Simulation summary

| formula | space group | case | method | remark | result |
|---|---|---|---|---|---|
| Zn2Hg2SSe2Te | Amm2 | - | HSE06 | - | formation energy -0.5 eV/atom |
| ordered Ge$_{2.5}$Si$_{0.5}$C$_{2}$ | Imm2 | at 6 GPa | PBEsol | - | volume per atom 13 Å3/atom |
| CdSc4P4Se | R3m | - | PET-MAD-S 1.6 (machine-learned potential) | - | VRH shear modulus G 13.01 GPa; Young's modulus (Voigt–Reuss–Hill average) 36.63 GPa; elastic stiffness c11 85.71 GPa; elastic stiffness c12 58.26 GPa; elastic stiffness c13 52.93 GPa; elastic stiffness c33 91.92 GPa |
| Mn$_{2}$PtPdNi$_{2}$ | P4/mmm | - | PBEsol | without LO-TO splitting | highest optical phonon frequency at Γ 263 cm^-1 |
| Sc$_{4}$Mn$_{2}$Fe$_{2}$Si$_{3}$Ge | Pm | -3% biaxial strain in the (010) plane | PBEsol+DMFT | - | theoretical energy band gap 0.0 eV |
| Zr3NiLiCuAl3 | P-62c | at 3 GPa | PBEsol | - | volume per atom 16 Å3/atom |
| Ba$_{2}$PbSi$_{2}$O$_{7}$ | I4/mmm | at 10 GPa | PBEsol | - | volume per atom 11 Å3/atom |
| Fe3Cu | Pmm2 | - | BEEF-vdW | doubtful: it includes the strain energy of another functional's geometry | ΔE vs. P63/mmc order -29.60 meV/atom |
| K$_{2}$InScI$_{6}$ | R3 | - | HSE06 | - | density 3.630 g cm⁻³; mean nearest-neighbour distance 3.081 Å; unit-cell parameter a 8.518 Å; c lattice constant 21.83 Å; avg. NN distance at the Sc site (6 neighbors) 2.906 Å |
| RuCoSi | P4/nmm | - | MACE-MPA-0 (machine-learned potential) | - | elastic stiffness c44 103.0 GPa; Poisson's ratio ν$_{H}$ in the Hill approximation 0.344; longitudinal sound velocity v$_{l}$ (polycrystalline) 5.863 km/s; shear sound speed (polycrystalline) 2.860 km/s; Θ$_{D}$ (elastic) 416.3 K |
| Sb2TeSeS | C2/m, monoclinic | - | rev-vdW-DF2 | - | formation energy -0.3 eV/atom |
| β-oxygen | - | - | HSE06+D3(BJ) | - | largest atomic spin magnetic moment 0.832 μ_B |
| TaCr$_{2}$BC | Pmc2$_{1}$ | - | PBEsol | - | volume per atom 10 Å3/atom |
| Na2HfF6 | Immm | - | PBEsol | - | Θ$_{D}$ (elastic) 342.2 K |
| Y$_{5}$CoLi$_{4}$ | P4/mmm | - | PBEsol | - | formation energy 0.1 eV/atom |
| Au$_{7}$Cu | I4/mmm | - | EAM (force field) | - | elastic stiffness c44 48.59 GPa; Poisson's ratio ν$_{H}$ in the Hill approximation 0.408; longitudinal sound velocity v$_{l}$ (polycrystalline) 3.361 km/s; shear sound speed (polycrystalline) 1.326 km/s; Θ$_{D}$ (elastic) 176.3 K |